[r2SCAN+rVV10] I4/mmm In(001) on P63/mmc Mg(10-10), fit 2: work of separation W_sep = 1.24 J/m², minimum interfacial distance = 2.84 Å, work function of In minus that of Mg = 0.498 eV
[r2SCAN+rVV10] cubic HfN(100)/γ′-Cu3Al(001) interface: work of separation W_sep = 2.26 J/m², minimum interfacial distance = 2.34 Å, work function of HfN minus that of Cu3Al = -2.61 eV
[r2SCAN+rVV10] Cmcm ZrTe5(010) on Cmcm CrB(111): work of separation W_sep = 0.803 J/m², minimum interfacial distance = 2.33 Å, work function of ZrTe5 minus that of CrB = -0.427 eV
[r2SCAN+rVV10] Pm-3m CsBr(100) on Fm-3m MgO(100): work of separation W_sep = 0.208 J/m², minimum interfacial distance = 2.94 Å, interface dipole potential step ΔV = 0.0768 eV
[r2SCAN+rVV10] orthorhombic Co2Si(001)/fcc Pd(111) interface: work of separation W_sep = 4.23 J/m², minimum interfacial distance = 2.36 Å, work function of Co2Si minus that of Pd = -0.529 eV
[r2SCAN+rVV10] cubic FeRh(110)/half-Heusler NbFeSb(110) interface (remark: this method failed a lab check: work of separation): work of separation W_sep = 3.96 J/m²
[r2SCAN+rVV10] fluorite-type DyH2(111)/α-Al(100) interface, coincidence cell 4: work of separation W_sep = 1.53 J/m², minimum interfacial distance = 2.18 Å, work function of DyH2 minus that of Al = -1.38 eV
[r2SCAN+rVV10] hexagonal Si3N4(10-10)/orthorhombic BaTiO3(010) interface: work of separation W_sep = 1.61 J/m², minimum interfacial distance = 1.63 Å, interface dipole potential step ΔV = 1.16 eV
[r2SCAN+rVV10] bcc Li(100)/orthorhombic Pd3B(110) interface: work of separation W_sep = 2.75 J/m², minimum interfacial distance = 2.27 Å, work function of Li minus that of Pd3B = -1.84 eV
[r2SCAN+rVV10] P6/mmm ThNi2(10-11) on C2/m TaSb2(10-1): work of separation W_sep = 2.18 J/m², minimum interfacial distance = 2.44 Å, work function of ThNi2 minus that of TaSb2 = -1.69 eV
[r2SCAN+rVV10] ilmenite-type CaSnO3(01-12)/sulvanite-type Cu3TaTe4(110) interface: work of separation W_sep = 0.689 J/m², minimum interfacial distance = 1.88 Å, interface dipole potential step ΔV = -0.458 eV
[r2SCAN+rVV10] fcc Pt(111)/hexagonal Na3As(0001) interface, coincidence cell 2 (remark: this method failed a lab check: work of separation): work of separation W_sep = 1.62 J/m²
[r2SCAN+rVV10] Fm-3m BaO(100) on Pnma GeSe(100): work of separation W_sep = 0.626 J/m², minimum interfacial distance = 1.79 Å, interface dipole potential step ΔV = -1.72 eV
[r2SCAN+rVV10] trigonal Ge2Sb2Te5(0001)/tetragonal ZnP2(001) interface: work of separation W_sep = 0.363 J/m², minimum interfacial distance = 2.81 Å, interface dipole potential step ΔV = -0.223 eV
[r2SCAN+rVV10] cubic GaN(111)A/rhombohedral MoS2(0001) interface: work of separation W_sep = 0.603 J/m², minimum interfacial distance = 1.59 Å, interface dipole potential step ΔV = -0.166 eV
[r2SCAN+rVV10] monoclinic Cu2SiS3(010)/cubic NaBr(110) interface, coincidence cell 2: work of separation W_sep = 0.331 J/m², minimum interfacial distance = 2.37 Å, interface dipole potential step ΔV = 1.08 eV
[r2SCAN+rVV10] cubic VN(100)/cubic NbO(100) interface: work of separation W_sep = 4.66 J/m², minimum interfacial distance = 2.06 Å, work function of VN minus that of NbO = 0.306 eV
[r2SCAN+rVV10] Immm Nb3B4(001) on P6/mmm HfB2(10-11): work of separation W_sep = 3.92 J/m², minimum interfacial distance = 2.30 Å, work function of Nb3B4 minus that of HfB2 = -0.328 eV
[r2SCAN+rVV10] cubic ZnGa2O4(100)/perovskite KTaO3(100) interface: work of separation W_sep = 2.24 J/m², minimum interfacial distance = 1.90 Å, interface dipole potential step ΔV = 3.25 eV
[r2SCAN+rVV10] rhombohedral RbErO2(10-14)/rhombohedral GeTe(11-20) interface: work of separation W_sep = 0.627 J/m², minimum interfacial distance = 1.80 Å, interface dipole potential step ΔV = -2.23 eV
[r2SCAN+rVV10] Pm-3m TiRu(100) on Pna21 BeSiN2(010) (remark: this method failed a lab check: work of separation): work of separation W_sep = 3.06 J/m²
[r2SCAN+rVV10] hexagonal MoS2(0001)/tetragonal BiOBr(001) interface: work of separation W_sep = 0.255 J/m², minimum interfacial distance = 3.57 Å, interface dipole potential step ΔV = -0.0315 eV
[r2SCAN+rVV10] orthorhombic MoO3(100)/rhombohedral TlSbTe2(01-12) interface: work of separation W_sep = 0.308 J/m², minimum interfacial distance = 2.86 Å, interface dipole potential step ΔV = 1.61 eV
[r2SCAN+rVV10] Cmcm ScGe2(010) on Fm-3m Pt(100): work of separation W_sep = 4.75 J/m², minimum interfacial distance = 2.54 Å, work function of ScGe2 minus that of Pt = -0.744 eV
[r2SCAN+rVV10] α-Al(100)/Pu2C3-type Y2C3(100) interface: work of separation W_sep = 1.74 J/m², minimum interfacial distance = 2.03 Å, work function of Al minus that of Y2C3 = 1.40 eV
[r2SCAN+rVV10] C2/m In2Si2O7(110) on P63/mmc LaSeF(10-10): work of separation W_sep = 0.863 J/m², minimum interfacial distance = 2.04 Å, interface dipole potential step ΔV = 0.897 eV
[r2SCAN+rVV10] hexagonal Ti(10-10)/tetragonal TaTe4(100) interface: work of separation W_sep = 2.56 J/m², minimum interfacial distance = 2.56 Å, work function of Ti minus that of TaTe4 = -0.893 eV
[r2SCAN+rVV10] I4/mmm In(110) on P4/mmm CoPt(101), fit 4: work of separation W_sep = 2.36 J/m², minimum interfacial distance = 2.64 Å, work function of In minus that of CoPt = -1.15 eV
[r2SCAN+rVV10] hcp Er(10-10)/tetragonal TaO2(110) interface: work of separation W_sep = 3.07 J/m², minimum interfacial distance = 2.23 Å, work function of Er minus that of TaO2 = 0.0831 eV
[r2SCAN+rVV10] tetragonal ZrO2(100)/orthorhombic GeS(001) interface: work of separation W_sep = 1.04 J/m², minimum interfacial distance = 1.87 Å, interface dipole potential step ΔV = -0.597 eV
[r2SCAN+rVV10] orthorhombic Rh2S3(100)/tetragonal Ba2ZnN2(001) interface: work of separation W_sep = 1.12 J/m², minimum interfacial distance = 3.09 Å, interface dipole potential step ΔV = 3.60 eV
[r2SCAN+rVV10] fcc Pt(100)/orthorhombic RuAs2(101) interface (remark: this method failed a lab check: work of separation): work of separation W_sep = 3.47 J/m²